{"compound": "InGaZnO4 (R3m) with Ti on 6.25% of the In sites (7.7×10²⁰ cm⁻³)", "system": "crystal with Ga and Zn in separate layers, periodic array of neutral dopants, at the undoped r2SCAN lattice, no spin-orbit coupling", "method": "r2SCAN meta-GGA", "remark": "not checked against measurements", "shift of the valence band edge on doping (aligned at the host's cores) [eV]": 0.011, "spectral weight kept by the valence band edge [%]": 98, "share of the valence band edge on Ti [%]": 0.0, "shift of the conduction band edge on doping (aligned at the host's cores) [eV]": 0.028, "spectral weight kept by the conduction band edge [%]": 98, "share of the conduction band edge on Ti [%]": 0.9}
{"compound": "one Zr atom on free-standing pristine monolayer 1H-MoS2", "method": "rev-vdW-DF2 on r2SCAN+rVV10 geometries", "remark": "the same calculation in r2SCAN+rVV10 missed its lab check", "energy relative to the free atom (at the transition state for passing through) [eV]": -0.72}
{"compound": "GaAl7N8", "space_group": "No. 8", "system": "Cd_Al defect, atomically ordered alloy, substitution at the 2a Wyckoff site, 4 neighbouring N atoms, average site–N distance 1.90 Å", "method": "DD-RSH-CAM", "remark": "a lower state may be missing; this method missed its lab check on levels", "zero phonon line (electron capture at charge 0) [eV]": 4.48, "relaxation energy (electron capture at charge 0) [eV]": 0.70, "mean phonon energy (electron capture at charge 0) [meV]": 75, "lower bound on the Huang Rhys factor (electron capture at charge 0)": 9.3, "classical barrier to nonradiative capture (electron capture at charge 0) [eV]": 5.13, "emission peak if radiative (electron capture at charge 0) [eV]": 3.79}
{"compound": "clean (0001) facet of Ru", "system": "full inhibitor layer of 1-hexene (bound by BuCHCH2 → C6H11* + ½ H2), in-plane cell area 1.57 nm², areal density of 4.4 molecules/nm²", "method": "rev-vdW-DF2//r2SCAN+rVV10", "remark": "r2SCAN+rVV10 missed its lab check on layers' densities and losses; the full layer's count is a toss-up", "mean reaction energy per molecule [eV]": -1.29, "reaction energy of putting back the most weakly held molecule [eV]": -1.17}
{"compound": "fragmentation of a free AgCl molecule into the Ag⁻ anion and atomic chlorine upon electron capture", "method": "ωB97M-V//ωB97X-D3(BJ)", "remark": "not checked against measurements; unsure, as CCSD(T) disagrees", "thermochemical threshold energy at 0 K [eV]": 2.24}
{"compound": "gas-phase electron-impact dissociative ionization e + CrOBr2 → CrBr2⁺ + O + 2e", "method": "ωB97M-V//ωB97X-D3(BJ)", "remark": "not checked against measurements; unsure, as CCSD(T) disagrees", "thermochemical threshold energy at 0 K [eV]": 13.90}
{"compound": "CH4 on an amorphous Si2N2O substrate functionalized with NH2 (1.7/nm²), OH (3.4/nm²) and NH (3.4/nm²)", "system": "intact molecule, surface coverage 0.85 nm^-2", "method": "rev-vdW-DF2//r2SCAN+rVV10", "remark": "not checked against measurements; one small patch, and a learned potential made the glass; the surface is metastable, as it has a lower form", "adsorption energy (negative if bound) [eV]": -0.18}
{"compound": "reaction of adsorbed cyclo[CH(O)CH2CH2CHCHCH] with adsorbed O to adsorbed cyclo[CCHCH(O)CH2CH2CH] and OH on W(110)", "method": "harmonic transition-state theory on rev-vdW-DF2", "remark": "this method missed its lab check on barriers", "log10 of the forward rate constant in s⁻¹ (200 °C, per site at unit coverages)": -1.6, "log10 of the forward rate constant in s⁻¹ (300 °C, per site at unit coverages)": 1.0, "log10 of the forward rate constant in s⁻¹ (400 °C, per site at unit coverages)": 2.8, "log10 of the backward rate constant in s⁻¹ (300 °C, per site at unit coverages)": 6.8}
{"compound": "V2AlC (vanadium aluminium carbide)", "space_group": "No. 194", "system": "Ru_i defect", "method": "PBEsol on r2SCAN geometries", "remark": "not checked against measurements", "solution energy (against bulk Ru) [eV]": 3.08}
{"compound": "2H-MoS2", "space_group": "P63/mmc", "system": "Li on Mo's site, with the pure elements as reservoirs", "method": "r2SCAN+rVV10 with HSE06 band edges", "remark": "not checked against measurements", "formation energy with Fermi level in mid gap [eV]": 4.13, "most stable charge with Fermi level in mid gap [e]": -1}
{"compound": "pair of neutral Al and P atoms in vacuum", "system": "lowest-lying state found, measured from the free-atom dissociation limit", "method": "scalar-relativistic PBE0", "remark": "not checked against measurements", "interaction energy (0.9 Å apart) [eV]": 75.82, "interaction energy (1 Å apart) [eV]": 51.42, "interaction energy (1.1 Å apart) [eV]": 35.32, "interaction energy (1.2 Å apart) [eV]": 24.04, "interaction energy (1.3 Å apart) [eV]": 15.84, "interaction energy (1.4 Å apart) [eV]": 9.849}
{"compound": "wurtzite GaN", "space_group": "P63mc", "system": "vacancy of Ga, in its lowest form at each charge", "method": "DD-r2SCAN", "remark": "the spin is unsure; not checked against measurements", "transition level above valence band (+1/0) [eV]": 1.01, "pressure coefficient of the transition level's height above the valence band (+1/0) [meV/GPa]": -23, "pressure coefficient of the transition level's depth below the conduction band (+1/0) [meV/GPa]": 61}
{"compound": "AgO", "space_group": "P42/mmc", "system": "r2SCAN structure", "method": "LAK + Boltzmann transport with a constant relaxation time", "remark": "the same calculation in r2SCAN missed its lab check on Hall coefficients for a constant mean free path", "ordinary weak-field Hall coefficient at 295 K (negative if electron-like) (field along a) [×10⁻¹⁰ m³/C]": -3.49, "ordinary weak-field Hall coefficient at 295 K (negative if electron-like) (field along c) [×10⁻¹⁰ m³/C]": 1.31, "ordinary weak-field Hall coefficient at 295 K (negative if electron-like) (averaged over directions) [×10⁻¹⁰ m³/C]": -1.89}
{"compound": "O_i defect in amorphous In-Ga-Zn oxide, cation ratio In:Ga:Zn = 3:2:1", "system": "at a site where it rests at charge 0 as a peroxide ion, with O bonded to Ga at 1.93 Å, In at 2.28 Å, and O bonded to In at 2.25 Å", "method": "HSE06 (relaxed in HSE06)", "remark": "a learned potential made the glass; not checked against measurements, and a related check on crystals missed; one site in one model; includes a lasting rearrangement of the glass", "transition level above valence band (0/-2) [eV]": 1.81}
{"compound": "gas-phase reaction of Al(N(CH3)2)3 with SiH4 to form Al(N(CH3)2)2(SiH3) and HN(CH3)2", "method": "PBE0-D3(BJ)//ωB97X-D3(BJ)", "remark": "not checked against measurements", "reaction enthalpy at 298 K [kJ/mol]": 60.4}
{"compound": "SiF3* dissociation to SiF2* + F* over the hexagonal MoSi2(10-11) surface with Si termination", "method": "RPBE//rev-vdW-DF2", "remark": "not checked against measurements", "reaction energy (each species adsorbed separately) [eV]": -0.05}
{"compound": "H/Si(110) (H-capped everywhere but the reacting site)", "system": "band of the scissor of SiH2 bonded to two Si (one mode per cell) at the reacting site after the step Si2H6(g) → Si2H5* + H* (at two bonded surface atoms (bare Si and bare Si)), computational cell 1.3 nm² in area", "method": "r2SCAN+rVV10", "remark": "not checked against measurements; this method's intensities are noisy on Si and Ge, and weak ones by twofold or more; the product may have lower forms", "infrared intensity (per cell, field normal to the surface) [km/mol]": 5.5}
{"compound": "hydroxylated monoclinic ZrO2(001), with 7.5 bridging OH per nm²", "system": "reaction O-H* + Zr(NMe2)4 → O-Zr(NMe2)3* + HNMe2 (first ligand exchange), 1.07 nm² cell", "method": "RPBE//r2SCAN+rVV10", "remark": "r2SCAN+rVV10 missed its lab check on barriers; includes a rearrangement after desorption; no saddle was found; other bonds change too; the barrier from the intact adsorbed state is unknown", "overall barrier (largest rise from any state to a later one, desorption included) [eV]": 0.00}
{"compound": "Ag segregant at the Ta-terminated Cu(111)/WC-type TaN(0001) coincidence interface", "system": "most compressed Cu site substituted (one solute per 0.66 nm²), 4:3 commensurate cells, misorientation 30°, TaN strains -0.6% and -0.6%", "method": "r2SCAN meta-GGA", "remark": "not checked against measurements; an idealized interface, with no sites tried inside the TaN", "segregation energy from a substitutional site in bulk Cu (negative if bound) [eV]": -0.01}
{"compound": "regular Ge-Ge bond near the nitrogen-incorporated GeO2/Ge(001) interface", "system": "1.1 Å into the Ge from interface 2, total charge 0, reaction: among the atoms of Ge-Ge + HF, a step that breaks Ge-Ge and F-H and forms Ge-H, Ge-H and Ge-F", "method": "r2SCAN meta-GGA", "remark": "one path at one site in one model; a more direct path may be much lower; only H's modes are counted; not checked against measurements", "zero-point correction to the forward barrier (with hydrogen) [eV]": -0.139, "zero-point correction to the forward barrier (with deuterium) [eV]": -0.098, "zero-point correction to the reverse barrier (with hydrogen) [eV]": -0.050, "zero-point correction to the reverse barrier (with deuterium) [eV]": -0.036, "zero-point correction to the reaction energy (with hydrogen) [eV]": -0.088, "zero-point correction to the reaction energy (with deuterium) [eV]": -0.062}
{"compound": "the reaction CH2NH2* → CH2NH* + H* on CoSi(100)", "method": "non-spin-polarized r2SCAN+rVV10//rev-vdW-DF2", "remark": "the same calculation in rev-vdW-DF2 missed its lab check; these minima needn't be the lowest", "forward barrier from the local minimum just before the transition state [eV]": 1.018, "reverse barrier from the local minimum just after the transition state [eV]": 0.754}
{"compound": "InGaZnO4 (amorphous)", "system": "O atom (bonded to 1 In and 2 Ga at 1.82 to 2.18 Å), defect-free, melt-quenched sample 6", "method": "HSE06 on r2SCAN geometries", "remark": "such values missed their lab check; a learned potential made the glass", "quadrupole coupling C_Q of ¹⁷O [MHz]": 5.18}
{"compound": "Ge(100)-(2×1), with one Cl on each dimer atom", "system": "etch step (*Ge)2GeCl2 → the surface without it + GeCl2(g) (GeCl2 leaving; once the site has reacted with 1 HCl), 1.28 nm² cell", "method": "RPBE//r2SCAN+rVV10", "remark": "r2SCAN+rVV10 missed its lab check on desorption; includes the strain of a crowded layer", "reaction energy (to the separated products) [eV]": -0.10, "desorption energy of the gaseous product [eV]": -0.15}
{"compound": "anatase TiO2(101) covered with 10.3 F per nm²", "system": "reaction Ti* + F* + Al(CH3)3(g) → Ti(CH3)* + AlF(CH3)2(g) at a top Ti atom (originally bonded to 4 O and 2 F), periodic surface cell, 1.16 nm² in area", "method": "r2SCAN+rVV10", "remark": "not checked against measurements; a state may be metastable", "reaction energy of the ligand's uptake [eV]": -0.16}